At the DFT (r2SCAN) level, the (111) surface of YbPd [Pm-3m] shows a work function Φ of 3.24 eV.
At the G0W0@r²SCAN, with spin-orbit coupling where it matters, at 300 K level, ordered PbSe0.5S0.5 [R-3m] shows a G0W0 hole density-of-states effective mass of 0.14 m0.
According to r²SCAN+rVV10 with independent particles and HSE06's gap, AgIn3As2S2 [P-4m2] (gap: HSE06, wavelength: 589, thickness: 500) has a difference in optical absorption threshold between polarizations of 0.21 eV, an optical absorption coefficient α at 589 nm of 8.80 per μm, a photovoltaic efficiency limit for an absorber thickness of 500 nm of 21.9 % and an electronic contribution to the relative permittivity at the independent-particle level of 9.14.
According to DFT (r2SCAN), Hf2SiN [P63/mmc] has a magnetization M of 0.00 Bohr magnetons per atom.
According to DFT (r2SCAN), Ga8BiAs7 [F-43m] has a ΔH_f of -0.36 eV atom⁻¹.
According to DFT (r2SCAN), Y4SiS3 [I4/mmm] has an rms electron velocity at the Fermi level of 7.38 10⁵ m/s, an a-axis plasma energy ħω_p of 4.72 eV, a plasma frequency ω_p along b of 4.72 eV and a plasma energy along the c direction of 3.93 eV.
At the DFT (r2SCAN) level, ordered Sr0.25Ca0.75O [R-3m] shows a clamped-ion dielectric permittivity ε(∞) of 3.54, a lowest zone-centre optical mode frequency of 104 cm⁻¹ and a wavenumber of the highest vibrational mode at the Brillouin zone center with TO–LO splitting of 544 cm⁻¹.
At the DFT (r2SCAN) level, CuGeAsS [R3m] (remark: without scattering by electrons) shows an a-axis lattice thermal conductivity at 300 K (r2SCAN, phonon BTE) of 15.45 W/m-K, a phonon thermal conductivity along b at 300 K from r²SCAN Boltzmann transport calculations of 15.45 W/m-K, a lattice thermal conductivity along the c axis at 300 K (BTE, r2SCAN) of 12.97 W/m-K, a Tr(κ_L)/3 of the isotopically pure material at 300 K (BTE, r2SCAN functional) of 14.87 W/m-K and a lattice contribution to the thermal conductivity at 300 K, maximized over direction (Boltzmann equation, r2SCAN functional) of 15.45 W/m-K.